First-principles data

crystal & system & method & remark & relative enthalpy ΔH at 298 K (isolated reactants taken as zero) [kJ/mol] \\
\hline
reactant complex of the gas-phase oxidative addition Ir(EtCp) + NH3 → IrH(EtCp)(NH2) & S = 1 & ωB97M-V//ωB97X-D3(BJ) & not checked against measurements; strong spin-orbit coupling is left out & -156.1 \\
product complex of the gas-phase ligand exchange Co(tmeda)Cl2 + AlH3 → CoH(tmeda)Cl + AlH2Cl & quartet; tmeda: tetramethylethylenediamine & PW6B95-D3(BJ)//ωB97X-D3(BJ) & not checked against measurements & -138.1 \\
reactant complex of the gas-phase reaction MoO2Br2 + Si(OCH3)(OSiH3)3 → MoO2(OSi(OSiH3)3)Br + CH3Br & singlet; second reactant: a molecular model of a methoxy group; surface modeled: silica & PW6B95-D3(BJ)//ωB97X-D3(BJ) & not checked against measurements & -54.9 \\
the reactant complex of the gas-phase protolysis AlCl3 + HN(CH3)2 → Al(N(CH3)2)Cl2 + HCl & singlet & r²SCAN-D4//ωB97X-D3(BJ) & not checked against measurements & -180.5 \\